## reaction 3 Al(CH3CH(CH2)CH3)3(g) + Ni(CH2CHCH2)2(g) → NiAl(s) + 2 Al(CH3CH(CH2)CH3)2(CH2CHCH2)(g) + 5 CH3C(CH2)CH3(g) + 5/2 H2(g)
rev-vdW-DF2 results
remark: this method missed its lab check, putting depositions too far uphill
ΔE_rxn (electronic): 1.39 eV
ΔrG at 200 °C, pi = 1 bar for every gas: -3.18 eV
ΔrG at 300 °C, pi = 1 bar for every gas: -4.00 eV
ΔrG at 400 °C, pi = 1 bar for every gas: -4.82 eV

## amorphous In-Ga oxide (In:Ga = 1:5), In atom (bonded to 6 O; 4.00 Å from the defect) at interstitial H (charge +1; as a hydroxyl; nearest metals Ga at 2.3 Å, Ga at 2.5 Å, In at 2.8 Å, Ga at 2.8 Å and In at 3.3 Å)
HSE06 on r2SCAN geometries results
remark: such values missed their lab check, which had only other elements; a learned potential made the glass; includes a lasting rearrangement of the glass
¹¹⁵In NMR quadrupolar coupling parameter C_Q: 223 MHz